Calculated properties

## atomic C adsorbed on Rh(111) precovered with 4.0 CHC per nm², 1.01 nm² cell
rev-vdW-DF2 results
remark: the surface itself rearranges; the layer rearranges into a lower form than its reference
shortest bond from adsorbate C to surface Rh: 1.87 Å